DFT results

Calculations on Hg2SbI2 (space group P-1, no. 2) with HSE06+D3(BJ) yield a theoretical energy gap of 1.7 eV.